Simulation summary

r2SCAN predicts that Ba5Sr4In4 (space group Cm) has a maximum spin moment within an atomic sphere of 0.13 Bohr magnetons. r2SCAN+U predicts that KFeF4 (space group Cmcm) has a maximum spin moment within an atomic sphere of 4.03 Bohr magnetons and a relative energy of the lowest-lying non-altermagnetic spin structure (lowest altermagnet taken as zero) of -53 meV per magnetic atom. r2SCAN+U gives Sr2Fe2O5 (space group Fmmm) a maximum spin moment within an atomic sphere of 3.87 Bohr magnetons and a relative energy of the lowest-lying non-altermagnetic spin structure (lowest altermagnet taken as zero) of -28 meV per magnetic atom. Measurements on Sr2Fe2O5 (Pnma) find an ordered moment of 4.5 μB (for Fe, 77 K). r2SCAN+rVV10 gives Ta2VS6 (space group Cm) a maximum spin moment within an atomic sphere of 1.41 Bohr magnetons. r2SCAN+U predicts that BiNiIrO6 (space group P42nm) has a maximum spin moment within an atomic sphere of 1.68 Bohr magnetons and a relative energy of the lowest-lying non-altermagnetic spin structure (lowest altermagnet taken as zero) of -29 meV per magnetic atom. r2SCAN+U+rVV10 gives K2Fe2O(C2O4)2Cl2·4H2O (space group Fdd2) a maximum spin moment within an atomic sphere of 3.75 Bohr magnetons, a splitting between spin-up and spin-down bands averaged over the top 1 eV of filled states of 0.008 eV, a mean spin-splitting energy over the first 1 eV of the unoccupied bands of 0.004 eV and a relative energy of the lowest-lying non-altermagnetic spin structure (lowest altermagnet taken as zero) of 4.2 meV per magnetic atom. r2SCAN predicts that V2InSn2 (space group Cmce) has a maximum spin moment within an atomic sphere of 1.98 Bohr magnetons, a splitting between spin-up and spin-down bands averaged over the top 1 eV of filled states of 0.053 eV, a mean spin-splitting energy over the first 1 eV of the unoccupied bands of 0.057 eV, a maximum spin polarisation of the current of 21 % and a relative energy of the lowest-lying non-altermagnetic spin structure (lowest altermagnet taken as zero) of 14 meV per magnetic atom. r2SCAN predicts that Ti5CoSb3 (space group P63/mcm) has a maximum spin moment within an atomic sphere of 1.46 Bohr magnetons, a splitting between spin-up and spin-down bands averaged over the top 1 eV of filled states of 0.064 eV, a mean spin-splitting energy over the first 1 eV of the unoccupied bands of 0.057 eV and a maximum spin polarisation of the current of 0.0 %. r2SCAN predicts that RbMnIO6 (space group P312) has a maximum spin moment within an atomic sphere of 2.48 Bohr magnetons. r2SCAN predicts that MnPtCuZn (space group F-43m) has a maximum spin moment within an atomic sphere of 3.95 Bohr magnetons. r2SCAN gives LaMn4Al8 (space group I4/mmm) a maximum spin moment within an atomic sphere of 2.96 Bohr magnetons and a relative energy of the lowest-lying non-altermagnetic spin structure (lowest altermagnet taken as zero) of -45 meV per magnetic atom. r2SCAN predicts that Li3Ca2NpS6 (space group C2/m) has a maximum spin moment within an atomic sphere of 2.37 Bohr magnetons. r2SCAN gives Ce2Zn6Ge3 (space group P-62m) a maximum spin moment within an atomic sphere of 1.01 Bohr magnetons and a relative energy of the lowest-lying non-altermagnetic spin structure (lowest altermagnet taken as zero) of -99 meV per magnetic atom. r2SCAN gives La2ScCrS6 (space group P21/c) a maximum spin moment within an atomic sphere of 2.70 Bohr magnetons, a splitting between spin-up and spin-down bands averaged over the top 1 eV of filled states of 0.030 eV, a mean spin-splitting energy over the first 1 eV of the unoccupied bands of 0.063 eV and a relative energy of the lowest-lying non-altermagnetic spin structure (lowest altermagnet taken as zero) of 0.2 meV per magnetic atom. r2SCAN+U+rVV10 predicts that Tl3Cd2MnCl9 (space group P-3m1) has a maximum spin moment within an atomic sphere of 4.44 Bohr magnetons. r2SCAN+rVV10 predicts that Y6CoBr10 (space group P-1) has a maximum spin moment within an atomic sphere of 0.40 Bohr magnetons. r2SCAN gives Ca2CoNi3Ge4 (space group P-4m2) a maximum spin moment within an atomic sphere of 1.30 Bohr magnetons. r2SCAN predicts that Zr4NiZn3 (space group P4/mmm) has a maximum spin moment within an atomic sphere of 0.53 Bohr magnetons. r2SCAN gives Sc2Fe2In (space group C2/m) a maximum spin moment within an atomic sphere of 2.61 Bohr magnetons. r2SCAN predicts that KMnScS3 (space group Cmcm) has a maximum spin moment within an atomic sphere of 3.89 Bohr magnetons. r2SCAN predicts that Mn2Pd3Cu2 (space group C2/m) has a maximum spin moment within an atomic sphere of 4.07 Bohr magnetons. r2SCAN predicts that GdSeS (space group P21/c) has a maximum spin moment within an atomic sphere of 6.98 Bohr magnetons and a relative energy of the lowest-lying non-altermagnetic spin structure (lowest altermagnet taken as zero) of -0.5 meV per magnetic atom. r2SCAN predicts that SrCo2Si (space group R-3m) has a maximum spin moment within an atomic sphere of 1.69 Bohr magnetons. r2SCAN+rVV10 gives Rb2PaUSe4 (space group P2/m) a maximum spin moment within an atomic sphere of 2.65 Bohr magnetons.